Simulation summary

VB [I41/amd], (110) surface
functional: DFT-r2SCAN
E_vac − E_F: 4.6 eV

Bi3Sb4 (10-14) surface [R-3m, No. 166]
functional: r2SCAN+D4
E_vac − E_F: 4.2 eV